{"compound": "quartz (SiO₂)", "space_group": "P3₂21", "system": "complex formed by a Si vacancy defect and interstitial H (Vac_Si–Hᵢ), charge 0, spin 1/2, about C1 symmetry, nucleus: Si with 4 O at 1.60 to 1.61 Å, 4.09 Å from the atom with the most spin", "method": "r2SCAN on HSE06 geometries", "remark": "the isotropic part lacks core polarization", "²⁹Si isotropic hf coupling (Axx + Ayy + Azz)/3 [MHz]": -0.45, "anisotropic part b of the silicon-29 hyperfine interaction (where A∥ = a + 2b) [MHz]": -0.24}